Simulation summary

F at the bcc W Σ17 (530)[001] symmetric tilt grain boundary (area per solute atom of 0.88 nm²) was studied in r2SCAN (remark: this method missed its lab check), where its segregation energy from a substitutional site in bulk W (negative if bound) (most stable site) equals -3.10 eV.